Calculated properties

Ge2AsSe (R-3m); DFT-PBEsol; formation energy -0.1 eV per atom